{"compound": "GaBiO4", "space_group": "Cmmm", "system": "+4.5% shear, axes [100] and [001]", "method": "BEEF-vdW", "energy relative to the unstrained structure [meV atom⁻¹]": 3.749, "stress in shear [GPa]": 2.165}
{"compound": "TaPd2Ni", "space_group": "P4/mmm", "system": "-2.4% biaxial strain parallel to (001)", "method": "EAM (force field)", "remark": "doubtful: it relaxed to a cell whose proportions differ from the given one's by over 8%", "energy relative to the unstrained structure [meV atom⁻¹]": 18.05, "average in-plane normal stress (+ tensile, − compressive) [GPa]": -8.684}
{"compound": "cubic CsCdCl3", "space_group": "Pm-3m", "system": "+4.5% biaxial strain parallel to (001)", "method": "BLYP", "energy relative to the unstrained structure [meV atom⁻¹]": 18.26, "average in-plane normal stress (+ tensile, − compressive) [GPa]": 1.854}
{"compound": "Mg3SSe2", "space_group": "Immm", "system": "-2% biaxial strain in the (001) plane", "method": "PET-OMat-S (machine-learned potential)", "energy relative to the unstrained structure [meV atom⁻¹]": 7.067, "average in-plane normal stress (+ tensile, − compressive) [GPa]": -2.943}
{"compound": "TiPdGe", "space_group": "F-43m", "system": "-0.75% biaxial strain parallel to (110)", "method": "PET-OMat-S (machine-learned potential)", "energy relative to the unstrained structure [meV atom⁻¹]": 1.559, "average in-plane normal stress (+ tensile, − compressive) [GPa]": -1.886}
{"compound": "In3BN3P", "space_group": "P3m1", "system": "+2% biaxial strain in the (11-20) plane, other dimensions held", "method": "DFT-HSE06", "energy relative to the unstrained structure [meV atom⁻¹]": 11.41, "average in-plane normal stress (+ tensile, − compressive) [GPa]": 6.202}
{"compound": "B5N3PAs", "space_group": "Imm2", "system": "+2.25% shear, axes [001] and [100]", "method": "r2SCAN+SOC", "energy relative to the unstrained structure [meV atom⁻¹]": 3.262, "stress in shear [GPa]": 5.579}
{"compound": "In5NP2As2", "space_group": "R3m", "system": "-2.4% biaxial strain in the (0001) plane, other dimensions held", "method": "DFT-PBEsol", "energy relative to the unstrained structure [meV atom⁻¹]": 14.07, "average in-plane normal stress (+ tensile, − compressive) [GPa]": -4.062}
{"compound": "TeSe2", "space_group": "C2", "system": "-3% uniaxial strain along [010]", "method": "HSE06+D3", "energy relative to the unstrained structure [meV atom⁻¹]": 1.255, "uniaxial stress (tension positive) [GPa]": -0.396}
{"compound": "NiAl3", "space_group": "C2/m", "system": "-1% uniaxial strain along [100]", "method": "PET-OMAD-S (machine-learned potential)", "energy relative to the unstrained structure [meV atom⁻¹]": 0.281, "uniaxial stress (tension positive) [GPa]": -0.686}
{"compound": "Cs2Cu2Cl2IBr", "space_group": "Amm2", "system": "uniaxially strained by +4.5% along [001]", "method": "optPBE-vdW", "energy relative to the unstrained structure [meV atom⁻¹]": 2.814, "uniaxial stress (tension positive) [GPa]": 0.648}
{"compound": "ScAlN2", "space_group": "P4/mmm", "system": "-0.8% biaxial strain parallel to (001)", "method": "DFT-r2SCAN", "energy relative to the unstrained structure [meV atom⁻¹]": 2.044, "average in-plane normal stress (+ tensile, − compressive) [GPa]": -3.897}